Calculated properties

[a mean-field microkinetic model on optB88-vdW//rev-vdW-DF2 (worse than guessing on published processes)] CoSi2-on-CoSi2(111) thermal ALD (Si-terminated starting surface, Co(CH2CHCH2)(CO)3 pulse, then SiCl4 pulse, then H2 pulse), doses: 10 Pa for 2 s then 100 Pa for 10 s then 100 Pa for 10 s, with 5 s purges (remark: this model missed its lab check; growth from the precursor alone may be false; the model has no sink for the precursor's carbon, so any that stays limits growth; unlimited, CVD-like growth from an endless supply of gas, off the film's composition, with solid C favoured): net growth per cycle (GPC) of Co at 400 °C = 9.4 atoms/nm², net growth per cycle (GPC) of Si at 400 °C = 0.051 atoms/nm²
[a mean-field microkinetic model on rev-vdW-DF2 (worse than guessing on published processes)] thermal atomic layer deposition of CoSi from Co(CH2CHCH2)(CO)3 followed by SiH4 on the mixed Co/Si-terminated CoSi(100) surface, doses: 10 Pa for 2 s then 100 Pa for 10 s, with 5 s purges (remark: this model missed its lab check; growth from the precursor alone may be false; the model has no sink for the precursor's carbon, so any that stays limits growth; unlimited, CVD-like growth from an endless supply of gas, off the film's composition, with solid C favoured): net growth per cycle (GPC) of Co at 200 °C = 0.17 atoms/nm², net growth per cycle (GPC) of Si at 200 °C = 0.34 atoms/nm², net growth per cycle (GPC) of Co at 300 °C = 2.9 atoms/nm², net growth per cycle (GPC) of Si at 300 °C = 5.8 atoms/nm², net growth per cycle (GPC) of Co at 400 °C = 5.4 atoms/nm², net growth per cycle (GPC) of Si at 400 °C = 11 atoms/nm²
[a mean-field microkinetic model on r²SCAN+rVV10//rev-vdW-DF2 (worse than guessing on published processes)] two-step (AB) thermal ALD of Co on single-crystal Co(0001), A = Co2(CO)8, B = H2, doses: 10 Pa for 2 s then 100 Pa for 10 s, with 5 s purges (remark: this model missed its lab check; the model has no sink for the precursor's carbon, so any that stays limits growth; unlimited, CVD-like growth from an endless supply of gas, with solid C favoured): net growth per cycle (GPC) of Co at 100 °C = 72 atoms/nm², net growth per cycle (GPC) of Co at 200 °C = 39000 atoms/nm², net growth per cycle (GPC) of Co at 400 °C = 160000 atoms/nm²